compound & space group & functional & calculated band gap [eV] \\
\hline
LiAu$_2$F$_4$ & Fd-3m, No. 227 & DFT (PBEsol) & 0.00 \\